Computed values

With TASK, we obtain for O interstitial near the o-Hf0.5Zr0.5O2(100)/a-SiO2 interface (0.2 Å into the orthorhombic Hf0.5Zr0.5O2 from interface 1, bonded to 1 Hf + 2 Zr at charge +1, bonded to 1 Hf + 2 Zr at charge -2) (remark: one site in one model; the defect moves or rebonds away from this site; the same calculation in HSE06 missed its lab check) a transition level above valence band of orthorhombic Hf0.5Zr0.5O2 (+1/0) of 1.30 eV and a transition level above valence band of orthorhombic Hf0.5Zr0.5O2 (0/-2) of 1.04 eV.
With HSE06 on r²SCAN geometries, we obtain for an O atom (bonded to 2 Ga and 1 Zn; 3.93 Å from the defect) at interstitial H (charge -1; as a hydroxyl; nearest metals Ga at 2.3 Å, Zn at 2.4 Å, Ga at 2.5 Å, Ga at 2.5 Å and Zn at 2.7 Å) in amorphous Ga-Zn oxide (Ga:Zn = 2:1) (remark: such values missed their lab check; a learned potential made the glass; metals trap two of the electrons; includes a lasting rearrangement of the glass) a quadrupole coupling C_Q of ¹⁷O of 5.95 MHz.
Calculations on MoP(PF3)* dissociation to MoP* + PF3* on β-Mo2N(001) (Mo/N termination) with harmonic transition-state theory on optB88-vdW//rev-vdW-DF2 (remark: the same calculation in rev-vdW-DF2 missed its lab check on barriers; an earlier saddle may be higher; further bonds break past the saddle) yield a log10 of the forward rate constant in s⁻¹ (200 °C) of 7.2, a log10 of the forward rate constant in s⁻¹ (300 °C) of 8.2, a log10 of the forward rate constant in s⁻¹ (400 °C) of 8.9 and a log10 of the backward rate constant in s⁻¹ (300 °C, per site at unit coverages) of 11.0.
With r²SCAN+rVV10, we obtain for a short-circuited metal-insulator-metal stack (metal: Pt(111), insulator: wurtzite AlN(0001)) (8 cation planes thick, fcc Pt strained to fit the film, single domain, with 1/3 O added for each outermost cation at its top interface, polarized away from the top interface, at the interface that the polarization points away from) (remark: not checked against measurements; an electrode reconstructed; an interface reacted) a greatest height of the film's O beyond its outermost cations of 0.33 Å.
Calculations on a Cl atom (bonded to Si, and to Al of the surface) of intact adsorbed SiMe3Cl on bare alpha-Al2O3 (1-102) (coverage 0.82 × 10¹⁴ cm⁻²) with r²SCAN ΔSCF on r²SCAN+rVV10 geometries (remark: its lab check passed, but had no case like this; at best metastable, as a reacted form is lower) yield a core-level Cl 2p3/2 binding energy (from the vacuum level of the adsorbate-free surface, calibrated to one measured line) of 205.55 eV.
Calculations on Ge on Y's site next to Ge on Y's site in cubic Y2O3 (Ia-3) (charge 0, on the Y site with 6 O at 2.25 to 2.33 Å and the Y site with 6 O at 2.28 Å, atom: O with 1 Ge at 1.77 Å and 2 Y at 2.38 to 2.47 Å, 1.8 Å from the defect) with HSE06 ΔSCF on r²SCAN geometries (remark: such values missed their lab check) yield a core-level O 1s binding-energy shift (relative to the perfect crystal) of 0.49 eV.
With DD-PBE0 on HSE06 geometries, we obtain for Pd replacing Zr in monoclinic ZrO2 (P21/c) (charge +1, spin 1/2, about C1 symmetry, nucleus: Zr with 7 O at 2.03 to 2.39 Å, 2.39 Å from the atom with the most spin) (remark: a lower, rearranged state exists) a net spin on the atom (in its Voronoi cell) of -0.009 electrons.
With HSE06-D3(BJ) on r²SCAN+rVV10 geometries, we obtain for an antiparallel CdCl2/ZrSe2 heterobilayer (CdCl2 on top) sliding from AbC AcB to AbC BaC stacking (stacking order: bottom → top, anions: uppercase, in-plane lattices: strained to match) (remark: not checked against measurements) a change in the electrostatic potential step (vacuum above minus below) of -7.8 mV and a switchable 2D polarization (half the magnitude of the change in the vertical dipole per area) of 0.035 pC/m.
With RPBE//rev-vdW-DF2, we obtain for Al(C2H5)2Cl adsorbed on the Al-terminated Ni2Al3(10-11) surface (remark: the same calculation in rev-vdW-DF2 missed its lab check on binding energies) a harmonic free energy of adsorption at 10 Pa (200 °C) of 0.42 eV, a harmonic free energy of adsorption at 10 Pa (300 °C) of 0.68 eV and a harmonic free energy of adsorption at 10 Pa (400 °C) of 0.94 eV.
Calculations on palladium at the coincidence-site-lattice interface between copper (111) and tantalum-terminated rock-salt TaN(111) (solute in place of Cu, 3.1 Å away from the interface plane, areal density one solute per 0.72 nm², 13:9 cell matching, rotation angle 13.9°, TaN in-plane strains of -2.3% and -2.3%) with DFT-r2SCAN (remark: not checked against measurements; an idealized interface, with no sites tried inside the TaN; the partner has distorted) yield a segregation energy from a substitutional site in bulk Cu (negative if bound) of -0.06 eV.
With PBE0-D4//rev-vdW-DF2, we obtain for gaseous ZnC7H14O in the saturated vapor over solid Zn4(C5H9O)4(Et)4 (C5H9O has SMILES [O-]CC1CCC1) (molecular crystal, space group I41/a, 2 formula units per primitive cell) (remark: the same calculation in rev-vdW-DF2 missed its lab check on differences between like compounds; melting and decomposition are ignored; this method overstates metal-organics' vapor pressures, on average over tenfold) a mole fraction (at the temperature where the vapor pressure is 1 Torr) of 4e-05.
With HSE06 ΔSCF on r²SCAN+rVV10 geometries, we obtain for a surface Hf atom (bonded to 6 O, and to O of the adsorbate; 1.6 Å below the adsorbate-free surface's top heavy atom) beside reacted CO2 (turned into CH2NO2 (with NH2 from the slab, on Hf)) on aminated m-HfO2(001) with 3.8 bridging NH2/nm² and 3.8 bridging OH/nm² (coverage 0.95 × 10¹⁴ cm⁻²) (remark: its lab check passed, but had no case like this; the surface is metastable, as it has a lower form; its calibration, in a metal, may not carry over; other products may be lower; less sure for a transition metal in a compound) a core-level Hf 4f7/2 binding energy (from the vacuum level of the adsorbate-free surface, calibrated to one measured line) of 21.07 eV.
With PBEsol ΔSCF on r²SCAN+rVV10 geometries, we obtain for a surface Pt atom (bonded to 9 Pt, and to N and 3 Si of the adsorbate; 0.1 Å below the adsorbate-free surface's top heavy atom) beside reacted trisilylamine (split into H3NSi3 (on Pt) and 6 × H (on Pt)) on Pt(111) (clean surface) (coverage 0.94 × 10¹⁴ cm⁻²) (remark: its lab check passed, but had no case like this; other products may be lower) a core-level Pt 4f7/2 binding energy (from the Fermi level, calibrated to one measured line) of 71.29 eV and a core-level Pt 4f7/2 binding-energy shift (relative to the substrate's own line) of 0.23 eV.
With HSE06 + one-dimensional multiphonon theory, we obtain for Mg on Si's site next to P on Si's site in α-quartz SiO2 (P3221) (net spin 0 μB at charge +1 and 1 μB at charge 0, in a metastable form at charge 0) (remark: it has rearranged away from the named sites; a lower electronic state was found; one vibration describes it poorly; from an extrapolated curve; other routes probably dominate; such values missed their lab check badly, and real capture can be far faster) a direct multiphonon capture cross-section at 300 K (electron capture at charge +1) of 6e-15 cm², a direct multiphonon capture cross-section at 150 K (electron capture at charge +1) of 7.5e-15 cm², a direct multiphonon capture cross-section at 450 K (electron capture at charge +1) of 6.1e-15 cm², a direct multiphonon capture coefficient at 300 K (electron capture at charge +1) of 9.9e-08 cm³/s and an activation energy of the capture cross-section near 300 K (electron capture at charge +1) of 0.00 eV.
Calculations on SiCl3 on nickel-terminated δ-Ni2Si(100) (axes b < a < c) with a pre-existing PF3 coverage of 2.9 per nm² (1.05 nm² of surface per periodic cell) with optB88-vdW//rev-vdW-DF2 (remark: the same calculation in rev-vdW-DF2 missed its lab check on clean surfaces) yield a formation energy (against HCl(g), SiH4(g) and H2(g)) of -4.02 eV and a change in adsorption energy from the clean surface (positive if weaker) of 0.02 eV.
Calculations on Cd solute in orthorhombic IrSi (Pnma) (element-rich limits at μi = μi(pure element) or where a vacancy formation energy reaches zero, other compounds neglected) with optB86b-vdW on r²SCAN geometries (remark: the same calculation in r2SCAN missed its lab check; this route is in doubt) yield an equilibrium activation energy of diffusion by Si vacancies, from its most stable site (Ir-rich) of 3.12 eV and an equilibrium activation energy of diffusion by Si vacancies, from its most stable site (Si-rich) of 6.75 eV.
Calculations on B replacing Te in cubic Mg3CdTe4 (P-43m) (ordered phase of the alloy, optimal growth conditions for incorporation, chemical potentials of -0.04 eV (B) and -1.03 eV (Te) relative to their elemental references) with r²SCAN+rVV10 with HSE06 band edges (remark: a lower state may be missing; an unsure finite-size correction; not checked against measurements) yield a formation energy with Fermi level at valence band top (charge +5) of 3.21 eV.
Calculations on the aqueous cleavage of the Si-N bond of Si(OH)3-NHSiH3 (a cluster model of silicon nitride) by H3PO4 (2 further explicit waters, etchant at 1 mol/L, associative path) with r²SCAN-D4/SMD//B3LYP-D4 (remark: this method missed its lab check; the change with temperature is unreliable; ωB97M-V's Si-N barriers are far below those from measured etch rates) yield a log10 of the Eyring rate per bond in s⁻¹ (80 °C, 1 mol/L of etchant) of 6.7 and a log10 of the Eyring rate per bond in s⁻¹ (160 °C, 1 mol/L of etchant) of 6.0.
Calculations on the band of the C-H stretch of CH bonded to two C and two Mo (4 modes per cell) at the reacting site after the step RuCp2 → Ru(C5H5)* + C5H5* on Mo(110) (clean) (cell covering 1.1 square nanometres) with DFT-PBEsol (remark: such values missed their lab check in r2SCAN+rVV10; the product may have lower forms) yield a harmonic wavenumber (intensity-weighted mean) of 3036 cm-1.
With LC-ωPBE-D3(BJ)/SMD//B3LYP-D4, we obtain for the Ga-As bond-breaking step in wet etching of GaAs (modeled by the Ga(OH)2(H2O)-AsH2 cluster) by liquid water (cluster-continuum, 1 added explicit waters, pure H2O, hydrolysis path) (remark: this method missed its lab check; includes the metal's uptake of water; the metal may hold too few waters) a Gibbs energy of the second transition state relative to the separated reactants (Ga-O forms and Ga-As breaks, 25 °C) of 37.8 kJ/mol.
With DD-RSH-CAM, we obtain for a Fe interstitial defect in cubic Al4Sb3As (P-43m) (ordered phase of the alloy) (remark: a lower state may be missing; spin-orbit coupling matters here, and is left out; a less sure level; less sure for a partly filled d or f shell; this method missed its lab check) a transition level above valence band (+2/+1) of 0.81 eV and a transition level below conduction band (+2/+1) of 0.67 eV.
With ωB97X-D3(BJ), we obtain for gaseous WCl5(py) (name: pentachloro(pyridine)tungsten) a Hirshfeld charge on the W atom of 0.48 e, a least positive Hirshfeld charge on one Cl atom of -0.19 e, a most positive Hirshfeld charge on one Cl atom of -0.12 e, a Hirshfeld charge on the pyridine ligand of 0.27 e, a Hirshfeld spin population on the W atom of 0.76 and a lowest Hirshfeld spin population on one Cl atom of -0.01.
With r²SCAN with HSE06 band edges, we obtain for Co on Al's site in GaAl3P4 (P-43m) (an ordered alloy, in the growth that favours it most, with chemical potentials relative to the elements of -0.53 eV for Co and -0.98 eV for Al) (remark: not checked against measurements) a formation energy with Fermi level at valence band top (charge +2) of 1.62 eV, a formation energy with Fermi level at valence band top (charge +1) of 1.58 eV, a formation energy with Fermi level at valence band top (charge 0) of 2.01 eV, a formation energy with Fermi level at valence band top (charge -1) of 2.73 eV, a formation energy with Fermi level at valence band top (charge -2) of 5.24 eV and a formation energy with Fermi level in mid gap of 1.58 eV.
With DD-RSH-CAM, we obtain for Pd on Hf's site in HfZrO4 (P21) (an ordered alloy) a lowest stable charge of -4 e.
Calculations on the W/o-Hf0.5Zr0.5O2/W stack in short circuit ((001)-oriented Pca2_1 film, (110)-oriented metal) (8 cation planes thick, ordered alloy, epitaxially strained bcc W, ideally abrupt interfaces, single polar domain, polarization with cubic fluorite as zero, directed toward the top, extra O atom between bottom-counted cation planes 5 and 6, one per 79 Å², neutral) with PBEsol with a finer k-mesh on r²SCAN+rVV10 geometries (remark: not checked against measurements; includes a change in the film far from the defect) yield a formation energy of the added O (relative to O2 at 0 K, uncorrected) of -0.98 eV.
With RPBE on rescaled r²SCAN geometries, we obtain for the C-O pair (interstitial C and interstitial O) in Ru (P63/mmc) (96-site supercell, 2.19 Å apart, sharing 3 host neighbours, C beside 6 Ru, O beside 4 Ru) (remark: not checked against measurements; may not be converged with the cell's size) a binding energy (positive if they attract) of -1.424 eV.
Calculations on hafnium substituting for gallium near the interface of amorphous HfO2 on amorphous InGaZnO4 (d = 2.9 Å from interface 1 into a-InGaZnO4, local coordination 4 × O) with DFT-r2SCAN (remark: one site in one model; shallow levels aren't counted) yield a stable charge across the gap of amorphous InGaZnO4 of 1 e.
With HSE06//r²SCAN+rVV10, we obtain for Cl-capped Ge(111) (Cl:Ge = 1:1 in the top layer) carrying 7.2 adsorbed O per nm² (simulation cell with a 1.25 nm² cross-section parallel to the surface) (remark: a rebuilt layer, which a real surface needn't reach; r2SCAN+rVV10 missed its lab check on level shifts) a shift of the vacuum level from the unmodified surface (against the potential deep in the slab) of 0.14 eV.
Calculations on interstitial O near the amorphous-SiO2-on-amorphous-InGaZnO4 interface (model 2) (z = 1.1 Å into a-SiO2 (z = 0 at interface 2), bonding neighbors: q = +1, 1 In + 1 O, and q = -2, 3 In) with DFT-HSE06 (remark: one site in one model; the defect moves or rebonds away from this site) yield a net spin moment (charge state -2) of 0.00 μB, a length of the O atom's shortest bond, to In (charge state -2) of 2.035 Å and an intrinsic atomic orbital (IAO) charge of the O atom (charge state -2) of -0.86 e.
Calculations on the reaction Al(N(CH3)2)2(CH3O)* → Al(N(CH3)2)2* + CH3O* on Al-terminated D023-ZrAl3(110) with RPBE//rev-vdW-DF2 yield an activation barrier from the adsorbed reactant of 0.63 eV and an energy of the transition state relative to the gas-phase reactant of -1.14 eV.
Calculations on the reaction Al(hfac)* → Al* + hfac* on Al/Cu-terminated η2-CuAl(001) (axes b < c < a) (hfac: hexafluoroacetylacetonate) with harmonic transition-state theory on r²SCAN+rVV10//rev-vdW-DF2 (remark: the same calculation in rev-vdW-DF2 missed its lab check on barriers; the barrier may be too low, as DFT didn't follow the whole path) yield a log10 of the forward rate constant in s⁻¹ (200 °C) of -3.9, a log10 of the forward rate constant in s⁻¹ (300 °C) of -0.9, a log10 of the forward rate constant in s⁻¹ (400 °C) of 1.2 and a log10 of the backward rate constant in s⁻¹ (300 °C, per site at unit coverages) of 4.0.
With LAK on r²SCAN geometries, we obtain for an O atom (bonded to 3 Ga and 1 Zn at 1.85 to 2.45 Å) in amorphous Ga-Zn oxide (Ga:Zn = 5:1) (defect-free, quenched sample 3) (remark: such values missed their lab check; a learned potential made the glass) a quadrupole coupling C_Q of ¹⁷O of 3.70 MHz.